Computed values

Within DFT (PBEsol), Rb3NbO8 [I-42m, tetragonal] is found to have a calculated smallest direct gap of 2.987 eV.